Calculated properties

We ran PBEsol on tetragonal Co3Fe5 (P4/mmm, #123) and found that its electron phonon coupling lambda (carriers by spin, minority) is 0.20 and its transport electron phonon coupling (carriers by spin, minority) is 0.23.
When Bi4InSe7 (P-3m1) is calculated with PBEsol with spin–orbit coupling, the electron phonon coupling lambda is 3.18, the three lowest branches share of lambda is 17 %, the superconducting temperature is 18 K, the superconducting temperature anisotropic is 19 K, the superconducting temperature by McMillan's formula is 14 K and the superconducting temperature by Allen and Dynes formula is 18 K.
We ran r2SCAN on SrNiGe (Pnma) and found that its electron phonon coupling lambda is 0.33, its three lowest branches share of lambda is 14 %, its superconducting temperature is 0.00 K, its superconducting temperature anisotropic is 0.00 K, its Sommerfeld coefficient with phonon enhancement is 5.0 mJ/(K² mol of formula units) and its states of both spins at Fermi level is 0.54 per eV per atom.
When fcc Th is calculated with r2SCAN, the electron phonon coupling lambda is 0.62, the superconducting temperature is 1.6 K, the superconducting temperature anisotropic is 1.7 K, the superconducting temperature by McMillan's formula is 1.8 K, the superconducting temperature by Allen and Dynes formula is 1.8 K and the superconducting gap is 0.25 meV. In experiments on it, the superconducting temperature is 1.43 K.
We ran r2SCAN on hexagonal AgLuSi (P-62m, #189) and found that its electron phonon coupling lambda is 0.13, its three lowest branches share of lambda is 17 %, its superconducting temperature is 0.00 K, its superconducting temperature anisotropic is 0.00 K, its Sommerfeld coefficient with phonon enhancement is 1.0 mJ/(K² mol of formula units) and its states of both spins at Fermi level is 0.13 per eV per atom.
When orthorhombic C2CoY (Amm2, #38) is calculated with r2SCAN, the electron phonon coupling lambda is 0.26, the three lowest branches share of lambda is 22 %, the superconducting temperature is 0.00 K, the superconducting temperature anisotropic is 0.00 K, the Sommerfeld coefficient with phonon enhancement is 3.9 mJ/(K² mol of formula units) and the states of both spins at Fermi level is 0.33 per eV per atom.
When tetragonal GePt2 (I4/mmm, #139) is calculated with PBEsol with spin–orbit coupling, the electron phonon coupling lambda is 0.29, the three lowest branches share of lambda is 73 %, the superconducting temperature is 0.00 K, the superconducting temperature anisotropic is 0.11 K, the Sommerfeld coefficient with phonon enhancement is 2.5 mJ/(K² mol of formula units) and the states of both spins at Fermi level is 0.27 per eV per atom.
We ran PBEsol on Nb4VS8 (P63/mmc) and found that its electron phonon coupling lambda (carriers by spin, minority) is 0.18 and its transport electron phonon coupling (carriers by spin, minority) is 0.18.
When tetragonal GaHf2Sb3 (P-4m2, #115) is calculated with PBEsol with spin–orbit coupling, the electron phonon coupling lambda is 0.42, the three lowest branches share of lambda is 22 %, the superconducting temperature is 0.39 K, the superconducting temperature anisotropic is 0.43 K, the superconducting temperature by McMillan's formula is 0.44 K and the superconducting temperature by Allen and Dynes formula is 0.45 K.
When tetragonal IPdTe (P42/mmc, #131) is calculated with r2SCAN, the electron phonon coupling lambda is 0.59, the three lowest branches share of lambda is 20 %, the superconducting temperature is 1.1 K, the superconducting temperature anisotropic is 1.4 K, the superconducting temperature by McMillan's formula is 1.2 K and the superconducting temperature by Allen and Dynes formula is 1.2 K.
When tetragonal Co5FeGa4 (P4/mmm, #123) is calculated with PBEsol, the electron phonon coupling lambda (carriers by spin, minority) is 0.11 and the transport electron phonon coupling (carriers by spin, minority) is 0.089.
When Ba3Nb2O7 (I4/mmm) is calculated with r2SCAN, the electron phonon coupling lambda is 0.20, the three lowest branches share of lambda is 7 %, the superconducting temperature is 0.00 K, the superconducting temperature anisotropic is 0.00 K, the Sommerfeld coefficient with phonon enhancement is 7.6 mJ/(K² mol of formula units) and the states of both spins at Fermi level is 0.22 per eV per atom.
When hexagonal BaS3Ta (P63/mmc, #194) is calculated with PBEsol with spin–orbit coupling, the electron phonon coupling lambda is 0.49, the three lowest branches share of lambda is 9 %, the superconducting temperature is 0.90 K, the superconducting temperature anisotropic is 0.97 K, the superconducting temperature by McMillan's formula is 1.1 K and the superconducting temperature by Allen and Dynes formula is 1.1 K.
We ran r2SCAN on Sc6SiS5 (C2/m) and found that its electron phonon coupling lambda is 0.39, its three lowest branches share of lambda is 12 %, its superconducting temperature is 0.35 K, its superconducting temperature anisotropic is 0.43 K, its superconducting temperature by McMillan's formula is 0.40 K and its superconducting temperature by Allen and Dynes formula is 0.40 K.
When B2 OsTi (Pm-3m, #221) is calculated with PBEsol with spin–orbit coupling, the electron phonon coupling lambda is 0.10, the three lowest branches share of lambda is 35 %, the superconducting temperature is 0.00 K, the superconducting temperature anisotropic is 0.00 K, the Sommerfeld coefficient with phonon enhancement is 0.98 mJ/(K² mol of formula units) and the states of both spins at Fermi level is 0.19 per eV per atom. Experiment gives it a superconducting temperature of 0.46 K (B2).
We ran r2SCAN on tetragonal C2MoPr2 (P42/mnm, #136) and found that its electron phonon coupling lambda is 0.50, its three lowest branches share of lambda is 9 %, its superconducting temperature without 4f moments is 1.7 K, its superconducting temperature anisotropic without 4f moments is 2.1 K, its superconducting temperature by McMillan's formula without 4f moments is 2.2 K and its superconducting temperature by Allen and Dynes formula without 4f moments is 2.2 K.
We ran r2SCAN on tetragonal AlIr2Zn (P4/mmm, #123) and found that its electron phonon coupling lambda is 0.12, its three lowest branches share of lambda is 46 %, its superconducting temperature is 0.00 K, its superconducting temperature anisotropic is 0.00 K, its Sommerfeld coefficient with phonon enhancement is 2.3 mJ/(K² mol of formula units) and its states of both spins at Fermi level is 0.22 per eV per atom.
We ran r2SCAN on cubic GaHfNi2 (Fm-3m, #225) and found that its electron phonon coupling lambda is 0.91, its three lowest branches share of lambda is 71 %, its superconducting temperature is 4.8 K, its superconducting temperature anisotropic is 5.1 K, its superconducting temperature by McMillan's formula is 5.1 K and its superconducting temperature by Allen and Dynes formula is 5.4 K.
When orthorhombic B4Nb3 (Immm, #71) is calculated with r2SCAN, the electron phonon coupling lambda is 0.35, the three lowest branches share of lambda is 25 %, the superconducting temperature is 0.21 K, the superconducting temperature anisotropic is 0.26 K, the superconducting temperature by McMillan's formula is 0.24 K and the superconducting temperature by Allen and Dynes formula is 0.24 K.
When BaGa4 (I4/mmm) is calculated with r2SCAN, the electron phonon coupling lambda is 0.42, the three lowest branches share of lambda is 27 %, the superconducting temperature is 0.34 K, the superconducting temperature anisotropic is 0.35 K, the superconducting temperature by McMillan's formula is 0.41 K and the superconducting temperature by Allen and Dynes formula is 0.41 K.
We ran r2SCAN on orthorhombic Ba2NaO (Cmme, #67) and found that its electron phonon coupling lambda is 0.14, its three lowest branches share of lambda is 22 %, its superconducting temperature is 0.00 K, its superconducting temperature anisotropic is 0.00 K, its Sommerfeld coefficient with phonon enhancement is 5.2 mJ/(K² mol of formula units) and its states of both spins at Fermi level is 0.48 per eV per atom.
When LaTe3 (Cmcm) is calculated with PBEsol with spin–orbit coupling, the electron phonon coupling lambda is 0.49, the three lowest branches share of lambda is 18 %, the superconducting temperature is 0.70 K, the superconducting temperature anisotropic is 0.83 K, the superconducting temperature by McMillan's formula is 0.77 K and the superconducting temperature by Allen and Dynes formula is 0.78 K.
We ran r2SCAN on Ca3Cu4Zn4 (I-43m) and found that its electron phonon coupling lambda is 0.24, its three lowest branches share of lambda is 23 %, its superconducting temperature is 0.00 K, its superconducting temperature anisotropic is 0.00 K, its Sommerfeld coefficient with phonon enhancement is 10 mJ/(K² mol of formula units) and its states of both spins at Fermi level is 0.32 per eV per atom.
We ran r2SCAN on CrB-type GeY and found that its electron phonon coupling lambda is 0.32, its three lowest branches share of lambda is 36 %, its superconducting temperature is 0.00 K, its superconducting temperature anisotropic is 0.00 K, its Sommerfeld coefficient with phonon enhancement is 2.7 mJ/(K² mol of formula units) and its states of both spins at Fermi level is 0.44 per eV per atom.
We ran PBEsol with spin–orbit coupling on tetragonal AgAl2LaPt (P4/nmm, #129) and found that its electron phonon coupling lambda is 0.51, its three lowest branches share of lambda is 31 %, its superconducting temperature is 0.86 K, its superconducting temperature anisotropic is 0.86 K, its superconducting temperature by McMillan's formula is 1.0 K and its superconducting temperature by Allen and Dynes formula is 1.0 K.
We ran r2SCAN on TmAl (Pbcm) and found that its electron phonon coupling lambda is 0.38, its three lowest branches share of lambda is 11 %, its superconducting temperature without 4f moments is 0.18 K, its superconducting temperature anisotropic without 4f moments is 0.21 K, its superconducting temperature by McMillan's formula without 4f moments is 0.21 K and its superconducting temperature by Allen and Dynes formula without 4f moments is 0.21 K.
We ran PBEsol with spin–orbit coupling on rhombohedral In3Te4 (R-3m, #166) and found that its electron phonon coupling lambda is 0.42, its three lowest branches share of lambda is 24 %, its superconducting temperature is 0.18 K, its superconducting temperature anisotropic is 0.19 K, its superconducting temperature by McMillan's formula is 0.21 K and its superconducting temperature by Allen and Dynes formula is 0.21 K. Experimentally, In3Te4 (R-3m) has a superconducting temperature of 1.25 K.
When monoclinic AsNiZr2 (P21/m, #11) is calculated with r2SCAN, the electron phonon coupling lambda is 0.35, the three lowest branches share of lambda is 18 %, the superconducting temperature is 0.11 K, the superconducting temperature anisotropic is 0.12 K, the superconducting temperature by McMillan's formula is 0.12 K and the superconducting temperature by Allen and Dynes formula is 0.12 K.
We ran r2SCAN on Y3Rh2PdSn3 (P-62m) and found that its electron phonon coupling lambda is 0.31, its three lowest branches share of lambda is 32 %, its superconducting temperature is 0.00 K, its superconducting temperature anisotropic is 0.16 K, its Sommerfeld coefficient with phonon enhancement is 11 mJ/(K² mol of formula units) and its states of both spins at Fermi level is 0.39 per eV per atom.
When A15 Nb3Si (Pm-3n) is calculated with r2SCAN, the electron phonon coupling lambda is 1.69, the three lowest branches share of lambda is 19 %, the superconducting temperature is 25 K, the superconducting temperature anisotropic is 26 K, the superconducting temperature by McMillan's formula is 23 K and the superconducting temperature by Allen and Dynes formula is 26 K. As measured, it has a superconducting temperature of 18.2 K (A15).
When orthorhombic NbO3Sr is calculated with r2SCAN, the electron phonon coupling lambda is 0.23, the three lowest branches share of lambda is 7 %, the superconducting temperature is 0.00 K, the superconducting temperature anisotropic is 0.00 K, the Sommerfeld coefficient with phonon enhancement is 3.7 mJ/(K² mol of formula units) and the states of both spins at Fermi level is 0.25 per eV per atom.
We ran r2SCAN on hexagonal Mg3Pd (P63cm, #185) and found that its electron phonon coupling lambda is 0.35, its three lowest branches share of lambda is 21 %, its superconducting temperature is 0.00 K, its superconducting temperature anisotropic is 0.00 K, its Sommerfeld coefficient with phonon enhancement is 5.4 mJ/(K² mol of formula units) and its states of both spins at Fermi level is 0.42 per eV per atom.